{"compound": "BaWO₄(001) on top of MoSe₂(0001)", "method": "r2SCAN+rVV10", "work of separation (WoS) [J/m2]": 0.298, "shortest film–substrate distance [angstrom]": 3.12, "interface dipole potential [eV]": -0.0172}
{"compound": "LaMg₃(110) on top of NiMnSb(110)", "method": "r2SCAN+rVV10", "work of separation (WoS) [J/m2]": 2.32, "shortest film–substrate distance [angstrom]": 2.56, "work function of the film minus that of the substrate [eV]": -0.803}